[r2SCAN meta-GGA] Cu2ZnSiTe2Se2 in C2, (100) surface, ending in half a plane of Cu over Te, from the bulk band edges: E_vac − E_VBM = 4.55 eV
[r2SCAN+U] MgNi4O8 in R-3m, (10-11) surface, ending in O over O and MgNi2, from the bulk band edges: E_vac − E_VBM = 6.78 eV
[HSE06 hybrid DFT] (0 1 0) GdBa₂Cl₇ surface in No. 14, outermost layer Cl, subsurface Gd, from the bulk band edges: E_vac − E_VBM = 8.19 eV
[r2SCAN meta-GGA] (0 1 0) silica surface in No. 2, outermost layer O, subsurface Si, from the bulk band edges: E_vac − E_VBM = 9.85 eV [expt.: SiO2 (amorphous): ionisation energy 9.4 eV]
[r2SCAN meta-GGA] (1 1 1̄) ScCu₂O₄ surface in No. 15, outermost layer O, subsurface O and 3 Cu, from the bulk band edges: E_vac − E_VBM = 6.93 eV
[HSE06 hybrid DFT] (1 0 0) MnBaAsF surface in No. 129, outermost layer MnBaAsF, subsurface MnBaAsF, from the bulk band edges: E_vac − E_VBM = 3.84 eV
[HSE06 hybrid DFT] (1 0 5) tristrontium aluminate surface in No. 139, outermost layer O, subsurface O, from the bulk band edges: E_vac − E_VBM = 5.40 eV
[HSE06 hybrid DFT] (1 1 2) CuAu-ordered copper aluminum disulfide surface, outermost layer CuAlS₂, subsurface CuAlS₂, from the bulk band edges: E_vac − E_VBM = 6.19 eV